With PBE, we obtain for a sheet of HfSnSeS3 (remark: doubtful: the smearing may have much effect on the result) an average in-plane Young's modulus of the sheet of 50.76 N/m.
Calculations on MoNb (Pm-3m) with PBE yield a cell volume per atom of 17 Å³/atom.
Calculations on a thin (001)-oriented layer of TiSi (about 10 Å thick, with Al for the outermost Si) with PBE yield a vacuum work function of 4.2 eV.
Calculations on an IrRu(110) slab (P4/mmm) (7.7 Å film) with MACE-MPA-0 (machine-learned potential) yield a γ_surf of 2.8 J/m^2.
With r²SCAN, we obtain for Mg2BaP2 (P-3m1) a calculated minimum direct energy gap of 2.089 eV.
Experimentally, GaN (P63mc) has a band gap of 3.3 eV (wurtzite). Calculations on hexagonal GaN with HSE06@PBE yield a calculated electronic band gap of 3.2 eV.
With PBE0@PBE, we obtain for an ordered AlP0.5Sb0.5(11-20) slab (R3m) (12.4 Å film) a calculated minimum direct energy gap of 2.321 eV.
With MACE-MPA-0 (machine-learned potential), we obtain for ordered Ba0.5Sr0.5ZrO3 (Fm-3m) a cell volume per atom of 15 Å³/atom.
Calculations on an atomically thin sheet of BiSbSeTe2 (P2/m) (2 layers) with r2SCAN+D3(BJ) yield an ionization energy of 5.1 eV.
With PBEsol, we obtain for Bi2O2S (I4/mmm) a formation energy from the elements of -1.0 eV/atom.
With PET-OMAD-S (machine-learned potential), we obtain for Si7P (Amm2) (middle pair) a defect–defect interaction energy (negative if attractive) of 0.273 eV.
Calculations on a C-for-N substitution (CN) (next to 2 Hf and 4 Zr) in ordered Hf0.2Zr0.8N (I4/m) (1 in 20) with MACE-MPA-0 (machine-learned potential) yield an energy of substitution of 1.2 eV.
With r²SCAN, we obtain for Sr4Sb4Bi3P (I4mm) a D(E) averaged from about 0.4 eV below to about 0.4 eV above EF of 0.312 states/eV per atom.
With PBEsol, we obtain for a LiSbTe2(11-20) slab (R-3m) (8.5 Å film) a γ_surf of 0.3 J/m^2.
Calculations on the (11-20) surface of In2NAs (P3m1) (7.7 Å film) with PBEsol yield an ionization energy of 5.0 eV.
Calculations on a TiGeSi(001) slab (C2/c) (6.5 Å film) with PBE yield a γ_surf of 1.7 J/m^2.
With PBEsol, we obtain for the (10-10) surface of AuCuSn2 (P-3m1) (7.3 Å film) a γ_surf of 0.9 J/m^2.
With PBE, we obtain for an orthorhombic ZnSiN2(010) slab (12.6 Å film) a mean NN distance of 1.802 Å, a slab thickness d between the centres of the outermost atoms of 11.51 Å and a closest atom–atom distance of 1.663 Å.
With LDA, we obtain for a neutral O interstitial defect (O_{i}) in SnZnN2 (P-6m2) (32-atom cell) a D(E) averaged from about 0.4 eV below to about 0.4 eV above EF of 0.119 states/eV per atom.
With PBEsol, we obtain for the (11-20) surface of Co2AlSi2 (P-3m1) (7.8 Å film) a D(E) averaged from about 0.2 eV below to about 0.2 eV above EF of 0.544 states/eV per atom.
When undoped Ta2O5 (phase not stated) is measured, the band gap is 4.0 eV. With SCAN, we obtain for a N-for-O substitution (NO) (site 2 of 3) in Ta2O5 (C2/m) (1 in 20) (remark: doubtful) a calculated largest gap near EF of 1.813 eV.
With WC, we obtain for a neutral Ge monovacancy (VGe) in ordered TiSi0.5Ge0.5 (C2/m) (under +2.4% of biaxial strain in the (001) plane (on the ordered crystal's own axes), 36-atom cell) a D(E) averaged from about 0.4 eV below to about 0.4 eV above EF of 0.694 states/eV per atom.
Calculations on the (10-10) surface of Pd2Si (P-62m) (11.1 Å film) with PET-OMAD-S (machine-learned potential) yield a γ_surf of 1.7 J/m^2.
Calculations on an atomically thin sheet of NbScSe4 (P2/m) (1 layer) with PBE+D3(BJ) yield a formation energy from the elements of -1.0 eV/atom.
Calculations on AgSbTeSe (I-4m2) with SevenNet-l3i5 (machine-learned potential) yield a max. Γ phonon freq. (computed cell) of 132.7 1/cm.
Calculations on an ordered Mg0.6Zn0.4O(100) slab (C2/m) (13.1 Å film) with SevenNet-0 (machine-learned potential) yield a γ_surf of 2.2 J/m^2.
Calculations on a neutral Te-on-S antisite in Zn3SSeTe (P3m1) (24-atom cell, from the pure elements) with r²SCAN (remark: doubtful: it includes the strain energy of another functional's geometry) yield a ΔEf of 0.9 eV.
With PBEsol, we obtain for a N-for-O substitution (NO) (next to 2 Nb) in NbFePb2O6 (Pmm2) (16.7% N) (remark: not the ground state) a lattice parameter a of 3.992 Å, a cell parameter along the b axis of 7.676 Å, a mean dopant-site bond length (CN = 2) of 2.026 Å and a ΔV_atom/V_atom of -1.999 %.
With HSE06, we obtain for WReS3Se (P3m1) a calculated electronic band gap of 0.0 eV.
In the lab, CdTe (F-43m) shows a band gap of 1.45 eV (bulk). Calculations on zinc-blende CdTe (F-43m) with LAK yield a calculated electronic band gap of 1.2 eV.
Calculations on ZrYCl2 (R3m) with PBE+D3(BJ) yield a cell volume per atom of 25 Å³/atom.
With HSE06@PBE, we obtain for an Al2YN3(110) slab (Cmc21) (10.0 Å film) an EA of 1.5 eV.